Calculated properties

crystal  space group  system  theory  remark  result  experimental value
Ag2InSnSb2  R3m  -1.5% uniaxial strain along [0001]  PET-OMat-S (machine-learned potential)  without LO-TO splitting  highest phonon wavenumber at q = 0 (without LO–TO splitting) 122 1/cm  -
Mo4Pt3Cu  Cmm2, #35  -  OFR2  -  D(E) averaged from about 0.2 eV below to about 0.2 eV above EF 0.653 states/eV per atom  -
Li5CuO4  C2/m, #12  -0.5% biaxial strain in the (100) plane  HSE06+BSE  -  Eb^exc of the direct-exciton ground state 2.188 eV  -
KMgSb  P4/nmm, #129  -  PBEsol  -  enthalpy of formation -0.6 eV atom⁻¹  -
MgTlO6I  P312, #149  -  M08-SO  -  calculated bandgap 4.9 eV  -
BaSrO4  Pmmm  1 + 1 superlattice  r2SCAN  doubtful  mh* (harmonic average over directions) 1.045 mₑ  -
Cd4SeTe3  P3m1, #156  -  r2SCAN  -  unit cell dimension a 4.562 Å; c 14.92 Å; density 5.627 g/cm³; average nearest-neighbor distance 2.768 Å  -
TiRu2Ge  P4/mmm  -  GAM  -  modulus of rigidity (Hill average) 143.4 GPa; isotropic Young's modulus in the Voigt–Reuss–Hill (VRH) scheme 353.8 GPa; c11 393.1 GPa; c12 135.7 GPa; c13 134.4 GPa; c33 394.2 GPa  -
half-Heusler LuPtBi  F-43m  -  PET-OMAD-S (machine-learned potential)  -  cell volume per atom 24 Å³ per atom  -
InGa3N4  Amm2, #38  +1% biaxial strain in the (001) plane  r2SCAN  -  cell volume per atom 13 Å³ per atom  -
SrGeN2  I-42d  -  PBEsol  -  lowest optical phonon frequency at Γ (imaginary shown as negative) 127.9 1/cm; mean electronic dielectric constant ε∞ 5.813; orientationally averaged refractive index in the long-wavelength limit 2.411; optical birefringence (extraordinary minus ordinary) -0.119  -
Ti4C2SbP  P-6m2, #187  -  SCAN  -  cell volume per atom 14 Å³ per atom  -
Cu5In  C2/m  -1.5% biaxial strain in the (001) plane  r2SCAN  -  cell volume per atom 13 Å³ per atom  -
ferroelectric orthorhombic ZrO2  -  +1% biaxial strain in the (010) plane, other dimensions held  HSE06  -  calculated bandgap 5.5 eV  unstrained ZrO2 (phase not stated): band gap 5.6 eV
V2W2CN3  Pmm2  -  PBEsol  -  elastic-constant Debye temperature TD 720.1 K  -
K3Bi3TeS2Se3  Cm, #8  -  PBEsol  -  modulus of rigidity (Hill average) 20.09 GPa; isotropic Young's modulus in the Voigt–Reuss–Hill (VRH) scheme 50.58 GPa; ω_max(Γ) of the simulation cell 209.5 1/cm; mixing enthalpy with respect to R3m KBiSSe and R3m KBiTeSe 15.82 meV/atom; Hill-averaged Poisson ratio 0.259; longitudinal acoustic velocity (polycrystalline average) 3.361 km/s  -
Al4N3P  Cm, #8  -  r2SCAN  -  CBM effective mass 0.28 mₑ  -
BeHg2Zn2Se5  I-4m2, #119  -1.2% uniaxial strain along [100]  r2SCAN  -  energy difference ΔE with respect to the unstrained lattice 0.736 meV/atom; uniaxial stress (+ tensile, − compressive) -0.825 GPa  -
LiTi2C  Cm, #8  -  GAM  -  cell volume per atom 15 Å³ per atom  -
MgBe2As2  P-3m1, #164  -  PET-OMat-S+D3(BJ) (machine-learned potential)  -  cell volume per atom 15 Å³ per atom  -
Sn3SiGe4  Cm  at 0.5 GPa  SCAN  -  D(E) averaged from about 0.2 eV below to about 0.2 eV above EF 0.086 states/eV per atom  -
YAuCu  I4mm  -  r²SCAN+SOC  -  D(E) averaged from about 0.2 eV below to about 0.2 eV above EF 0.355 states/eV per atom; mean Fermi speed 6.301 10⁵ m/s  -
Mg2CdZnSe4  Cm  -1.6% biaxial strain in the (001) plane  r2SCAN  -  ε(0) 8  -
scheelite LuNbO4  I41/a, #88  -  SCAN  doubtful: it includes the strain energy of another functional's geometry  enthalpy of formation -3.4 eV atom⁻¹  -